We ran RPBE on r²SCAN geometries on Ga on Zr's site in amorphous Ni50Zr50 (mean over sites) (remark: not checked against measurements; a learned potential made the glass; only 2 sites gave a value) and found that its substitution energy (against bulk Ga and bulk Zr) is -0.48 eV.